DFT results

MoSe3TeZr in #156, under biaxial strain of -1.6% in the (0001) plane by r2SCAN -> D(E) averaged from about 0.2 eV below to about 0.2 eV above EF 0.381 states/eV per atom
BBi4GaSb2 in #156 by PBE -> D(E) averaged from about 0.2 eV below to about 0.2 eV above EF 0.306 states/eV per atom
AlB2N4Y in #187 by LDA -> D(E) averaged from about 0.2 eV below to about 0.2 eV above EF 0.244 states/eV per atom
Ge4PbSi2Sn in #42, under biaxial strain of -4.5% in the (001) plane by LDA -> D(E) averaged from about 0.2 eV below to about 0.2 eV above EF 0.066 states/eV per atom, ΔE vs. the undeformed cell 40.01 meV atom⁻¹, direction-averaged in-plane stress σip (positive for tension) -6.177 GPa